Calculated properties

- tetragonal LaCuSb2 in P4/nmm: PBEsol electron-phonon resistivity at 300 K along the direction of highest conductivity 20.08 micro-ohm cm, electrical resistivity anisotropy ratio (max/min) 7.43, square-wire resistivity ρ (w = 8 nm, T = 300 K) 41.9 micro-ohm cm